Simulation summary

Al2Bi3GaH3Rb3 [R3]
functional: GGA-PBEsol
isotropic aggregate V_P: 2.908 km s⁻¹
isotropic aggregate V_S: 1.694 km s⁻¹
θ_D^el: 185.8 K

Ba2CaSrTe4 [Cmmm]
functional: GGA-PBEsol
isotropic aggregate V_P: 3.506 km s⁻¹
isotropic aggregate V_S: 1.999 km s⁻¹
θ_D^el: 196.3 K

BiKNa2 [Fm-3m]
functional: PET-OMat-S (machine-learned potential)
isotropic aggregate V_P: 2.704 km s⁻¹
isotropic aggregate V_S: 1.560 km s⁻¹
θ_D^el: 162.9 K

Ru3V [Pm-3m]
functional: MACE-MPA-0 (machine-learned potential)
isotropic aggregate V_P: 6.221 km s⁻¹
isotropic aggregate V_S: 3.250 km s⁻¹
θ_D^el: 451.3 K

YPt2Ag3 [Imm2]
functional: GGA-PBEsol
isotropic aggregate V_P: 4.190 km s⁻¹
isotropic aggregate V_S: 2.103 km s⁻¹
θ_D^el: 267.9 K

BaSrFeTaO6 [F-43m]
functional: GGA-PBEsol
remark: not the ground state
isotropic aggregate V_P: 6.018 km s⁻¹
isotropic aggregate V_S: 3.270 km s⁻¹
θ_D^el: 464.2 K

MoPtZr2 [Fm-3m]
functional: PET-OMAD-S (machine-learned potential)
isotropic aggregate V_P: 4.788 km s⁻¹
isotropic aggregate V_S: 2.396 km s⁻¹
θ_D^el: 306.5 K

Cs2CrF5 [P4/mmm]
functional: HISS
isotropic aggregate V_P: 3.389 km s⁻¹
isotropic aggregate V_S: 1.931 km s⁻¹
θ_D^el: 228.8 K

Fe3HfRu3Si3Zr2 [Imm2]
functional: HISS
isotropic aggregate V_P: 6.829 km s⁻¹
isotropic aggregate V_S: 3.953 km s⁻¹
θ_D^el: 547.1 K

BiNa2O6Ta [Fm-3m]
functional: MACE-MPA-0 (machine-learned potential)
isotropic aggregate V_P: 6.215 km s⁻¹
isotropic aggregate V_S: 3.577 km s⁻¹
θ_D^el: 493.3 K

LiScNiSn [F-43m]
functional: MACE-MPA-0+D3(BJ) (machine-learned potential)
isotropic aggregate V_P: 5.777 km s⁻¹
isotropic aggregate V_S: 3.479 km s⁻¹
θ_D^el: 464.1 K

GeSi9 [Imm2]
functional: GGA-PBEsol
isotropic aggregate V_P: 8.049 km s⁻¹
isotropic aggregate V_S: 4.781 km s⁻¹
θ_D^el: 577.8 K

Al2HfRh6Sc3 [Immm]
functional: GGA-PBEsol
isotropic aggregate V_P: 5.457 km s⁻¹
isotropic aggregate V_S: 2.715 km s⁻¹
θ_D^el: 365.6 K

SbV6Zn [Pm-3]
functional: PET-OMat-S (machine-learned potential)
isotropic aggregate V_P: 4.875 km s⁻¹
isotropic aggregate V_S: 1.488 km s⁻¹
θ_D^el: 207.5 K

ScPtCo4 [F-43m]
functional: SevenNet-l3i5 (machine-learned potential)
isotropic aggregate V_P: 5.037 km s⁻¹
isotropic aggregate V_S: 2.490 km s⁻¹
θ_D^el: 351.0 K

BRh6Sc2 [Fm-3m]
functional: PET-MAD-S 1.6 (machine-learned potential)
isotropic aggregate V_P: 5.721 km s⁻¹
isotropic aggregate V_S: 2.892 km s⁻¹
θ_D^el: 399.4 K

Ca4Se5Sr2Te [C2/m]
functional: GGA-PBEsol
remark: doubtful: it relaxed to a cell whose proportions differ from the given one's by over 8%
isotropic aggregate V_P: 4.539 km s⁻¹
isotropic aggregate V_S: 2.677 km s⁻¹
θ_D^el: 291.9 K

Br3IIn2KNa [Pm]
functional: GGA-PBEsol
isotropic aggregate V_P: 2.578 km s⁻¹
isotropic aggregate V_S: 1.300 km s⁻¹
θ_D^el: 133.6 K

Al3PAs2 [Imm2]
functional: r2SCAN meta-GGA
isotropic aggregate V_P: 6.629 km s⁻¹
isotropic aggregate V_S: 3.800 km s⁻¹
θ_D^el: 448.3 K

PPdRu [F-43m]
functional: SevenNet-l3i5 (machine-learned potential)
isotropic aggregate V_P: 5.803 km s⁻¹
isotropic aggregate V_S: 2.203 km s⁻¹
θ_D^el: 302.9 K

Nb3PtTa [Cm]
functional: GGA-PBEsol
isotropic aggregate V_P: 4.943 km s⁻¹
isotropic aggregate V_S: 2.438 km s⁻¹
θ_D^el: 317.8 K

SrCaY2Au4Zn4 [C2/m]
functional: GGA-PBEsol
isotropic aggregate V_P: 3.359 km s⁻¹
isotropic aggregate V_S: 1.641 km s⁻¹
θ_D^el: 197.1 K

zinc-blende SiGe [F-43m], at 4.5 GPa
functional: PET-OMAD-S (machine-learned potential)
isotropic aggregate V_P: 6.189 km s⁻¹
isotropic aggregate V_S: 3.357 km s⁻¹
θ_D^el: 410.0 K

Au6NbTa3 [Amm2]
functional: GGA-PBEsol
isotropic aggregate V_P: 4.007 km s⁻¹
isotropic aggregate V_S: 1.895 km s⁻¹
θ_D^el: 246.8 K

YScCu2 [Fm-3m]
functional: PET-OMat-S (machine-learned potential)
isotropic aggregate V_P: 4.458 km s⁻¹
isotropic aggregate V_S: 2.205 km s⁻¹
θ_D^el: 275.8 K

Al2MoTi2 [C2/m]
functional: GGA-PBEsol
isotropic aggregate V_P: 6.707 km s⁻¹
isotropic aggregate V_S: 3.723 km s⁻¹
θ_D^el: 494.0 K

GaAl2InAs2PSb [Pm]
functional: PET-OMat-S (machine-learned potential)
isotropic aggregate V_P: 4.818 km s⁻¹
isotropic aggregate V_S: 2.763 km s⁻¹
θ_D^el: 308.6 K

Ag2AlGaS4 [I-4]
functional: PBEsol+D3(BJ)
isotropic aggregate V_P: 4.809 km s⁻¹
isotropic aggregate V_S: 2.027 km s⁻¹
θ_D^el: 250.5 K

GeNi2Ru2Si3Sr2 [C2]
functional: GGA-PBEsol
isotropic aggregate V_P: 5.367 km s⁻¹
isotropic aggregate V_S: 3.237 km s⁻¹
θ_D^el: 413.4 K

Ti2ZrC [C2/m]
functional: GGA-PBEsol
isotropic aggregate V_P: 5.901 km s⁻¹
isotropic aggregate V_S: 3.034 km s⁻¹
θ_D^el: 408.6 K

NbTa3 [Fm-3m]
functional: PET-OMAD-S (machine-learned potential)
isotropic aggregate V_P: 3.650 km s⁻¹
isotropic aggregate V_S: 1.239 km s⁻¹
θ_D^el: 161.2 K
experiment: Nb0.25Ta0.75 (alloy, Im-3m): Debye temperature = 260 K

A15 Mo3Ga [Pm-3n]
functional: PET-OMAD-S (machine-learned potential)
isotropic aggregate V_P: 6.267 km s⁻¹
isotropic aggregate V_S: 3.492 km s⁻¹
θ_D^el: 471.5 K